{"compound": "FeSb2F12", "space_group": "P-1", "method": "r²SCAN+U+rVV10 shifted to the HSE06 gap", "absorption threshold for vertical transitions at α = 1 μm⁻¹ [eV]": 4.06, "calculated E_onset − Eg [eV]": 1.15, "absorption threshold for vertical transitions at α = 10 μm⁻¹ [eV]": 6.22, "absorption coefficient at 589 nm from direct transitions [per μm]": 0.00, "photovoltaic efficiency limit of a 0.5 μm film from direct optical transitions [%]": 0.4}